* InBi3Te3 [R3m]: GFN1-xTB (tight binding) average volume per atom 30.4 Å^3/atom
* AuAlO2 [P3m1]: PBE (remark: doubtful: it relaxed to a cell whose proportions differ from the given one's by over 8%) density of states within about 0.2 eV of the Fermi energy 0.590 states/eV per atom, Fermi velocity averaged over the Fermi surface 1.462 10⁵ m/s
* Co2Cu [P4/mmm]: PET-OMat-S (machine-learned potential) average volume per atom 13.7 Å^3/atom
* Sc2InN3 [P-3m1], +2% [0001] uniaxial strain: LDA average volume per atom 11.4 Å^3/atom